B2GP-PLYP-D3(BJ)//ωB97X-D3(BJ) gives the gas-phase dissociative electron attachment e⁻ + Ta(SH) → Ta⁻ + SH (remark: not checked against measurements; a ground state's spin is unsure; spin-contaminated; an atom's spin-orbit lowering may be too small) a thermochemical onset at 0 K of 3.49 eV.
PBEsol gives NTa [P-6m2] (WC-type structure, in shear on (10-10) along [-12-10], other stresses relaxed) a true shear stress at a shear strain of 1.4% of 3.14 GPa, a true shear stress at a shear strain of 3.5% of 8.10 GPa, a true shear stress at a shear strain of 7% of 16.3 GPa, a true shear stress at a shear strain of 10.5% of 23.9 GPa, a true shear stress at a shear strain of 14% of 30.5 GPa and a true shear stress at a shear strain of 17.5% of 35.9 GPa.
r2SCAN gives an O atom (bonded to 1 In and 2 Ga; 3.28 Å from the defect) at an O vacancy (charge +2; the missing O was bonded to 2 In and 1 Ga; nearest metals In at 2.1 Å, In at 2.7 Å, Ga at 3.0 Å, Ga at 3.1 Å and Ga at 3.2 Å) in amorphous In-Ga-O with In:Ga = 1:1 (remark: not checked against measurements; a learned potential made the glass; includes a lasting rearrangement of the glass; without the cell's charged background, about 0.2 eV higher per unit of positive charge; with the core hole its sign may differ) an initial-state O 1s core-level binding energy shift relative to the O average in the defect-free film of 0.45 eV and a defect-induced initial-state shift in the O 1s binding energy of the same atom of -0.08 eV.
ωB97M-V/SMD//B3LYP-D4 gives the aqueous cleavage of the Sn-O bond of Sn(CH3)(OH)2-OSn(OH)2CH3 (a cluster model of a tin-oxo resist) by water (helped by NH3) (3 further explicit waters, etchant at 1 mol/L, hydrolysis) (remark: this method missed its lab check; no saddle was found, so a constrained structure stands in for it; includes the metal's uptake of water; the metal may hold too few waters; forms with a further bridge, which can be much lower, were left out) a relative electronic energy of the Sn–O cleavage transition state (separated reactants as zero) of -72.8 kJ mol⁻¹.
ωB97M(2)//PBE0-D3(BJ) predicts that gaseous LaF has an E(triplet) − E(singlet) of 21.0 kJ mol⁻¹.
r2SCAN+rVV10//rev-vdW-DF2 gives AlClF2(ads) → AlClF(ads) + F(ads) on Al-terminated Al3Ti(110) (remark: the same calculation in rev-vdW-DF2 missed its lab check) a forward barrier Ea,fwd, referenced to the adsorbed reactant of 0.75 eV and an ETS − E(gas-phase reactant) of -1.66 eV.
PBEsol predicts that layered hexagonal (held flat) ZnO with Mg on 33.3% of the cation sites (clamped to the wurtzite phase's (0001) plane at +1% biaxial strain, one quasi-random Zn32Mg16O48 cell) (remark: not checked against measurements) has an a-axis length of 3.277 angstrom and a lattice constant c of 4.658 angstrom.
ωB97X-D3(BJ) predicts that gaseous Ta(SH)4⁻ (singlet, anion of: tetrakis(sulfanyl)tantalum) (remark: a ground state's spin is unsure) has a zero-point vibrational energy (ZPVE) of 1.016 eV.